DFT results

Ca₃Cu₂Br₈ in C2/m; DFT-HSE06; computed band gap Eg: 4.09 eV
NaLaEuH₆ in P3; DFT-r2SCAN; density-of-states mass of conduction electrons: 1.1 mₑ; effective density of states for electrons at T = 300 K: 2.9e+19 cm⁻³; energy offset of the next same-spin conduction band: 0.67 eV; exchange splitting between the conduction band minima of the two spin channels: 0.15 eV; valence band DOS mass: 41 mₑ; valence band effective density of states Nv at 300 K: 6.6e+21 cm⁻³
TlLa₂CuS₄ in Cmcm; r²SCAN+rVV10; computed band gap Eg: 1.18 eV
V12Ga3As in Pmmm; DFT-r2SCAN; shortest V–V distance: 2.31 Å; V–As nearest-neighbor distance: 2.63 Å; V–Ga nearest-neighbor distance: 2.65 Å
K₃CrBr₆ in P2₁/c; DFT-HSE06; largest unsigned sphere-projected magnetic moment among chromium sites: 2.93 Bohr magnetons
Ba₂MgPd₄Bi₃ in P4̄m2; r²SCAN+rVV10; spectral width of the indefinite-permittivity range: 0.00 eV; interband ε2 averaged over 800–2500 nm: 28
Fe₆Al₂B in Fm3̄m; DFT-r2SCAN; reflectance (λ = 450 nm): 49 %; reflectance (λ = 550 nm): 50 %; reflectance (λ = 633 nm): 57 %; reflectance (λ = 650 nm): 57 %
potassium manganese chloride (KMnCl₃) in P4/mbm; r²SCAN+U; electric field gradient Vzz at K: 1.53 ×10²¹ V/m²; η of the EFG at K: 0.44; absolute value of the nuclear quadrupole coupling constant of potassium: 2.23 MHz; max. NQR freq. (K): 1.15 MHz; electric field gradient Vzz at Mn: 1.01 ×10²¹ V/m²; η of the EFG at Mn: 0.00